Calculations on Br1 In1 Te1 [P2_1/c, No. 14] with r²SCAN+rVV10 yield an In RMS displacement per axis at 0 K of 0.046 Å, a Te RMS displacement per axis at 0 K of 0.044 Å and a Br RMS displacement per axis at 0 K of 0.060 Å.

With DFT-r2SCAN, we obtain for silver zinc tin sulfide (Ag2ZnSnS4) [I-42m, No. 121] an Ag RMS displacement per axis at 0 K of 0.057 Å, a Zn RMS displacement per axis at 0 K of 0.050 Å, a Sn RMS displacement per axis at 0 K of 0.040 Å and a S RMS displacement per axis at 0 K of 0.054 Å.